Formula & Case & Theory & Remark & Result \\
\hline
H-terminated Si(110) except at the reaction site & reaction Ge2H6(g) → Ge2H5* + H* (dissociative adsorption) at two bonded surface atoms (bare Si and bare Si), 1.25 nm² cell & RPBE//r2SCAN+rVV10 & r2SCAN+rVV10 missed its lab check on barriers; other bonds change too; the product isn't quite the equation's & ΔE‡_rev 1.07 eV \\
α-cristobalite SiO₂(101) surface with a single-silanol density of 4.9 nm⁻² & reaction O-SiMe3* + O → O-SiMe2(CH2)* + OH (hydrogen abstraction by a radical; following O-H* + SiMe3(NMe2) → O-SiMe3* + HNMe2; the grafted Si is bonded to one O of the surface), 1.63 nm² cell & rev-vdW-DF2//r2SCAN+rVV10 & not checked against measurements; its electronic state is in doubt & reverse activation barrier measured from the adsorbed final state 0.19 eV; max(Ej − Ei) over all states i and later states j of the reaction path, including the desorbed state 0.18 eV \\